TASK predicts that O vacancy near the amorphous SiO₂/amorphous InGaZnO₄ interface (0.1 Å deep in a-SiO₂, measured from interface 2) (remark: one site in one model; a nearby site is lower; a lower state of another sort isn't counted; the same calculation in HSE06 missed its lab check) has a trap energy E_T − E_V for the +2/0 transition, with respect to the a-InGaZnO₄ valence band of 1.02 eV.